Computed values

When adsorbed BCl₃ on hydroxylated bixbyite-type Y₂O₃(111), 3.1 bridging OH/nm² (not dissociated, surface concentration 0.52E14 cm-2) is calculated with r²SCAN+rVV10, the shortest bond from adsorbate Cl to surface Y is 2.82 Å, the shortest bond from adsorbate B to surface O is 1.37 Å, the shortest hydrogen bond (O-H···Cl, from the surface's H to the acceptor) is 2.38 Å and the largest change in B-Cl bond length on adsorption is 0.310 Å.